- ScNi4Ge2 in P42/mnm: r²SCAN interband ε2 at 3 eV 10, interband ε2 at 5 eV 7.3
- tetragonal ScTiFe2 in P4/mmm, tetragonal: r²SCAN interband ε2 at 0.5 eV 38, interband ε2 at 0.75 eV 27, interband ε2 at 1 eV 21, interband ε2 at 1.25 eV 18, interband ε2 at 1.5 eV 19, interband ε2 at 2 eV 17
- monoclinic PdCu2Au6 in C2/m, monoclinic: r²SCAN interband ε2 at 0.5 eV 56, interband ε2 at 0.75 eV 24, interband ε2 at 1 eV 11, interband ε2 at 1.25 eV 8.5, interband ε2 at 1.5 eV 9.5, interband ε2 at 2 eV 11
- MgZr2Rh2 in Immm: r²SCAN interband ε2 at 3 eV 19, interband ε2 at 5 eV 9.5
- tetragonal MgHf in P4/nmm, tetragonal: r²SCAN interband ε2 at 0.5 eV 22, interband ε2 at 0.75 eV 35, interband ε2 at 1 eV 41, interband ε2 at 1.25 eV 36, interband ε2 at 1.5 eV 36, interband ε2 at 2 eV 31
- tetragonal LaNi2GaSb in P4/nmm, tetragonal: r²SCAN interband ε2 at 3 eV 9.0, interband ε2 at 5 eV 8.4
- Ca2Ag9In in R-3m: r²SCAN interband ε2 at 3 eV 3.7, interband ε2 at 5 eV 3.2
- rhombohedral Ag3ZnAl3 in R3m, rhombohedral: r²SCAN interband ε2 at 0.5 eV 37, interband ε2 at 0.75 eV 23, interband ε2 at 1 eV 18, interband ε2 at 1.25 eV 38, interband ε2 at 1.5 eV 44, interband ε2 at 2 eV 32
- monoclinic NiSnP in P2_1/c, monoclinic: r²SCAN interband ε2 at 0.5 eV 20, interband ε2 at 0.75 eV 28, interband ε2 at 1 eV 29, interband ε2 at 1.25 eV 29, interband ε2 at 1.5 eV 36, interband ε2 at 2 eV 33
- V2PdN in R3m: r²SCAN interband ε2 at 0.5 eV 101, interband ε2 at 0.75 eV 62, interband ε2 at 1 eV 44, interband ε2 at 1.25 eV 50, interband ε2 at 1.5 eV 40, interband ε2 at 2 eV 30
- rhombohedral YAgAl4Ge2 in R-3m, rhombohedral: r²SCAN interband ε2 at 3 eV 18, interband ε2 at 5 eV 7.9
- tetragonal SrCaZn in P4/nmm, tetragonal: r²SCAN interband ε2 at 3 eV 3.1, interband ε2 at 5 eV 3.7
- tetragonal Hf2Pt2In in P4/mbm, tetragonal: r²SCAN interband ε2 at 0.5 eV 28, interband ε2 at 0.75 eV 39, interband ε2 at 1 eV 35, interband ε2 at 1.25 eV 39, interband ε2 at 1.5 eV 25, interband ε2 at 2 eV 16
- tetragonal CaRhBN in P4/nmm, tetragonal: r²SCAN interband ε2 at 3 eV 5.9, interband ε2 at 5 eV 5.0
- NiPtIn4 in P4/mmm: r²SCAN interband ε2 at 3 eV 15, interband ε2 at 5 eV 5.9
- trigonal CaLaPt2P2 in P-3m1, trigonal: r²SCAN interband ε2 at 3 eV 8.5, interband ε2 at 5 eV 7.7
- tetragonal La2YGa2 in P4/mbm, tetragonal: r²SCAN interband ε2 at 3 eV 8.7, interband ε2 at 5 eV 11
- hexagonal Pd6Sn2Sb in P-62m, hexagonal: r²SCAN interband ε2 at 3 eV 8.6, interband ε2 at 5 eV 6.5
- cubic YNi4Al in F-43m, cubic: r²SCAN interband ε2 at 3 eV 10, interband ε2 at 5 eV 9.5
- orthorhombic HfTi2N3 in Immm, orthorhombic: r²SCAN interband ε2 at 0.5 eV 25, interband ε2 at 0.75 eV 46, interband ε2 at 1 eV 14, interband ε2 at 1.25 eV 7.2, interband ε2 at 1.5 eV 4.1, interband ε2 at 2 eV 2.1
- cubic Rh7Pd in Fm-3m, cubic: r²SCAN interband ε2 at 3 eV 15, interband ε2 at 5 eV 3.7
- tetragonal Sc5Al3C4 in P4/mbm, tetragonal: r²SCAN interband ε2 at 3 eV 11, interband ε2 at 5 eV 8.0
- tetragonal NiCuZnAl in P4mm, tetragonal: r²SCAN interband ε2 at 0.5 eV 31, interband ε2 at 0.75 eV 30, interband ε2 at 1 eV 18, interband ε2 at 1.25 eV 6.9, interband ε2 at 1.5 eV 4.7, interband ε2 at 2 eV 7.0
- GdYbAg2 in Fm-3m: r²SCAN interband ε2 at 3 eV 5.2, interband ε2 at 5 eV 6.5